Simulation summary

Compound; Case; Theory; Remark; Classical barrier for hole capture at charge state -1 (configuration-coordinate diagram) [eV]
germanium-I; V_Ge–As_Ge complex, total spin moment of 1 μB in the 0 charge state and 0 μB in the -1 charge state; HSE06; "the spin is unsure; depends on the cell's size; from an extrapolated curve; such barriers missed their lab check, and real ones can be far lower"; 0.06